Computed values

| Compound | Case | Theory | r2SCAN molecular adsorption energy of H2 [eV] |
|---|---|---|---|
| chalcopyrite silver gallium disulfide | (110) facet | r2SCAN meta-GGA | -0.05 |